First-principles data

antiperovskite Sc$_{3}$BIn [Pm$\bar{3}$m, no. 221] by PBEsol → density of states N(E) averaged over approximately E$_{F}$ ± 0.2 eV 0.955 states/eV per atom